Computed values

Task: estimate the r²SCAN+rVV10 result for In6SnBr8 [R-3].
Answer: shear modulus 4 GPa and modulus of elasticity in tension 10 GPa

Task: estimate the BEEF-vdW result for Ni2Sn [P6_3/mmc].
Answer: enthalpy of formation -0.14 eV atom⁻¹